{"compound": "RbBi2Br7", "space_group": "P-1", "system": "(110) surface, 12.7 Å film", "method": "DFT (PBEsol)", "electron affinity (EA) [eV]": 3.4}
{"compound": "orthorhombic MgCaSrAsSb(100) slab", "space_group": "Cmc21", "system": "6.7 Å thick layer", "method": "BLYP", "electron affinity (EA) [eV]": 2.7}
{"compound": "CuC3NH4I", "system": "neutral N vacancy in a sheet, 40-atom cell", "method": "HLE17", "remark": "doubtful", "electron affinity (EA) [eV]": 5.9}
{"compound": "monoclinic Rb5Cl4I(100) slab", "space_group": "C2/m", "system": "13.6 Å thick layer", "method": "r2SCAN meta-GGA", "electron affinity (EA) [eV]": 0.7}
{"compound": "Hf5S7Se3", "system": "sheet", "method": "HISS", "electron affinity (EA) [eV]": 4.8}
{"compound": "CdI2-type SiS2", "space_group": "P-3m1", "system": "sheet, 1 layer", "method": "r2SCAN+rVV10", "electron affinity (EA) [eV]": 5.0}
{"compound": "tetragonal Fe2MnF8(101) slab", "space_group": "I-42m", "system": "4.3 Å thick layer", "method": "r2SCAN meta-GGA", "remark": "not the ground state", "electron affinity (EA) [eV]": 6.7}
{"compound": "Sr2Cu2ZnO2Se2", "space_group": "I4/mmm", "system": "(100) surface, 4.0 Å film", "method": "r2SCAN+D3(BJ)-ATM", "electron affinity (EA) [eV]": 2.7}
{"compound": "monoclinic Gd2SCl4(001) slab", "space_group": "C2/c", "system": "6.8 Å thick layer", "method": "HISS", "electron affinity (EA) [eV]": 2.0}
{"compound": "HgZnSe2", "space_group": "Cm", "system": "(010) surface, 4.1 Å film", "method": "HISS", "electron affinity (EA) [eV]": 3.6}
{"compound": "monoclinic HgK2Cl4(001) slab", "space_group": "C2/m", "system": "20.6 Å thick layer", "method": "DFT-LDA", "electron affinity (EA) [eV]": 3.4}
{"compound": "RbKAu2", "space_group": "Amm2", "system": "(110) surface, 10.0 Å film", "method": "DFT-LDA", "electron affinity (EA) [eV]": 3.0}
{"compound": "trigonal FeOsBaO6(11-20) slab", "space_group": "P312", "system": "10.2 Å thick layer", "method": "HSE06 hybrid DFT", "remark": "doubtful: this k-mesh is coarse for a metal", "electron affinity (EA) [eV]": 5.0}
{"compound": "In2Cs2As2S", "system": "(110) film, roughly 12 angstroms thick, using the ordered phase's crystallographic axes, outermost cesium atoms replaced by potassium", "method": "HSE12", "electron affinity (EA) [eV]": 2.4}
{"compound": "rhombohedral Cd4NaP3(11-20) slab", "space_group": "R-3m", "system": "6.5 Å thick layer", "method": "HSE06 hybrid DFT", "electron affinity (EA) [eV]": 4.3}
{"compound": "monoclinic MoWS4", "space_group": "Cm", "system": "sheet, number of layers: 1", "method": "DFT-LDA", "electron affinity (EA) [eV]": 4.4}
{"compound": "tetragonal MnNaRb2F6(100) slab", "space_group": "I4/mmm", "system": "5.9 Å thick layer", "method": "HISS", "electron affinity (EA) [eV]": 2.6}
{"compound": "Zr2HfS6", "system": "sheet", "method": "r2SCAN meta-GGA", "electron affinity (EA) [eV]": 5.2}
{"compound": "monoclinic SnPbS2(010) slab", "space_group": "C2/m", "system": "8.2 Å thick layer", "method": "DFT (PBEsol)", "remark": "doubtful: the cells may differ in a second way, such as a distortion that only some of them made, so their differences needn't come from the stated change", "electron affinity (EA) [eV]": 3.5}
{"compound": "Hg4BeTe5", "system": "(010) film, roughly 9 angstroms thick, using the ordered phase's crystallographic axes, outermost tellurium atoms replaced by sulfur", "method": "DFT (PBEsol)", "electron affinity (EA) [eV]": 4.8}
{"compound": "tetragonal Pb2CsF5(100) slab", "space_group": "I4/mmm", "system": "7.1 Å thick layer", "method": "HSE06 hybrid DFT", "remark": "doubtful: the cell's symmetry or starting geometry may have kept it from a lower structure", "electron affinity (EA) [eV]": 1.8}
{"compound": "tetragonal SnCd2GeAs4(100) slab", "space_group": "I-4", "system": "15.1 Å thick layer", "method": "HSE06 hybrid DFT", "electron affinity (EA) [eV]": 3.8}
{"compound": "Sn2Se3", "space_group": "Pnma", "system": "(010) surface, 8.0 Å film", "method": "DFT-LDA", "remark": "doubtful: the cells may differ in a second way, such as a distortion that only some of them made, so their differences needn't come from the stated change", "electron affinity (EA) [eV]": 4.1}
{"compound": "monoclinic Ga5P3As2(100) slab", "space_group": "C2", "system": "4.4 Å thick layer", "method": "DFT (PBEsol)", "electron affinity (EA) [eV]": 4.6}